SevenNet-l3i5+D3(BJ) (machine-learned potential) predicts that wurtzite ZnO in P63mc has an E$_{form}$ of -1.4 eV atom⁻¹. When it is measured, the formation enthalpy is -348 kJ/mol (298 K). HSE06 predicts that trigonal ZrVS$_4$ in P$\bar{3}$m1 ((0001) plane strained biaxially by +1%) has a maximum atom-resolved spin moment of 1.101 μ_B. PBE predicts that monoclinic WAs$_2$ in C2/m has an average of the 11 shortest interatomic distances from the W site of 2.821 angstrom. PET-OMat-S (machine-learned potential) predicts that LuCoNiO4 in R3m has a lowest Γ-point phonon frequency excluding acoustic modes (imaginary reported as negative) of 88.92 cm-1. PET-OMat-S+D3(BJ) (machine-learned potential) gives rhombohedral ordered AlSe$_{0.5}$S$_{0.5}$ in R3m an elastic stiffness c44 of 9.49 GPa and a Poisson's ratio (Voigt–Reuss–Hill average) of 0.248. GLLB-SC gives tetragonal ordered Mg$_{0.5}$Cd$_{0.5}$Te in P$\bar{4}$m2 (under uniaxial strain of +1.2% in the [001] direction) a theoretical minimum direct band gap of 2.683 eV. CHGNet 0.3.0 (machine-learned potential) gives monoclinic V$_5$O$_{12}$ in C2 an atomic volume of 15 Å^3/atom. optB88-vdW predicts that TaGa in P4/mmm has an E$_{form}$ of -0.1 eV atom⁻¹. LDA predicts that orthorhombic FeCoPdNi in Pmmm has a density of states within about 0.2 eV of the Fermi energy of 0.795 states/eV per atom, an average Fermi velocity of 3.393 10⁵ m/s, a spin polarisation near the Fermi level of -56.84 % and a maximum atom-resolved spin moment of 2.793 μ_B. AM05 gives HfSi7C8 in P3m1 (remark: doubtful: it includes the strain energy of another functional's geometry) an E$_{form}$ of -0.2 eV atom⁻¹. PET-OMat-S (machine-learned potential) predicts that TaNbC2 in P-6m2 (at 3 GPa) has an atomic volume of 11 Å^3/atom. revPBE predicts that alpha-Ti in P63/mmc (+1.5% uniaxial strain along [1-100]) (remark: without LO-TO splitting) has a highest optical phonon frequency at Γ of 174 cm-1. r2SCAN+D3(BJ) gives monoclinic ZrSe$_3$ in P2$_1$/m (under uniaxial strain of +0.75% in the [100] direction) a largest Se–ligand distance in the first coordination shell of 2.899 angstrom and a mean transverse normal strain of -0.117 %. SevenNet-l3i5+D3(BJ) (machine-learned potential) gives MoSSe in P-6m2 (-1% uniaxial strain along [0001]) a lowest Γ-point phonon frequency excluding acoustic modes (imaginary reported as negative) of 18.84 cm-1. r²SCAN gives FePd2PtNi4 in P4mm a net spin moment of 0.9 μB/atom. PET-OMat-S (machine-learned potential) gives cubic Fe$_4$Co$_3$Ni in Im$\bar{3}$m a shear modulus (VRH average) of 43.69 GPa, a Young's modulus (Voigt–Reuss–Hill average) of 120.6 GPa, an elastic stiffness c11 of 175.8 GPa, an elastic stiffness c12 of 163.2 GPa and an elastic stiffness c44 of 117.3 GPa.